Simulation summary

r²SCAN gives a Ga atom (bonded to 5 O; 2.31 Å from the defect) at interstitial H (charge -1; as a hydroxyl; nearest metals Zn at 2.3 Å, Ga at 2.3 Å, Ga at 2.5 Å, Ga at 2.6 Å and Zn at 2.9 Å) in amorphous InGaZnO₄ (remark: such values missed their lab check; a learned potential made the glass; it may ionize in a larger cell; metals trap two of the electrons, and in HSE06 such forms are almost never as stable as charge +1) a ⁷¹Ga quadrupolar coupling constant C_Q of -21.8 MHz and an asymmetry parameter of the nuclear quadrupole interaction of 0.43.